DFT results

HISS gives the (11-20) surface of Hg4ZnSe2Te3 (space group R3m) (6.6 Å film) a theoretical Eg^dir of 1.799 eV. HSE06 hybrid DFT predicts that OsBiSe (osmium bismuth selenide) (space group P21/c) has a theoretical Eg^dir of 1.504 eV. HSE12+SOC gives the (010) surface of InAlTe3 (space group P21/c) (8.1 Å film) a theoretical Eg^dir of 2.053 eV. HSE06 hybrid DFT gives a (11-20)-oriented surface of ordered Cs0.5K0.5NaTe (space group P-3m1) (10.7 Å film) a theoretical Eg^dir of 2.464 eV. r2SCAN+D3(BJ) gives ScOBr (space group Pmmn) a theoretical Eg^dir of 3.848 eV. HSE06 hybrid DFT predicts that a (001)-oriented surface of ScNb2O6 (scandium niobium oxide) (space group P21/c) (11.3 Å film) has a theoretical Eg^dir of 1.810 eV. PBE0@PBE predicts that BiSbSeTe2 (space group Cm) has a theoretical Eg^dir of 1.249 eV. DFT-LDA predicts that HfTiS4 (space group P21) has a theoretical Eg^dir of 0.598 eV. HISS gives a (100)-oriented surface of AlBP2 (space group Pmn21) (5.2 Å film) a theoretical Eg^dir of 1.663 eV. HSE06 hybrid DFT gives a (010)-oriented surface of InGaAlP3 (indium gallium aluminum phosphide) (space group Cc) (5.9 Å film) a theoretical Eg^dir of 1.507 eV. GGA-PBEsol predicts that a (11-20)-oriented surface of ordered Hg0.5Zn0.5Se0.25Te0.75 (space group P3m1) (6.6 Å film) has a theoretical Eg^dir of 1.433 eV. r2SCAN+rVV10 gives the (010) surface of Pb3S2Se (space group C2/c) (19.0 Å film) a theoretical Eg^dir of 0.423 eV. HSE12+SOC gives a (110)-oriented surface of ordered Ba0.5Ca1.5Ge (space group Pmc21) (4.3 Å film) a theoretical Eg^dir of 0.292 eV. HSE06 hybrid DFT gives a (100)-oriented surface of Ca2MgSe3 (calcium magnesium selenide) (space group Immm) (8.1 Å film) a theoretical Eg^dir of 2.280 eV. r2SCAN meta-GGA gives the (001) surface of TlTaSe3 (space group Pnma) (7.4 Å film) a theoretical Eg^dir of 0.921 eV. HSE06 hybrid DFT gives the (11-20) surface of SrZnBiH (space group P3m1) (9.0 Å film) a theoretical Eg^dir of 1.976 eV.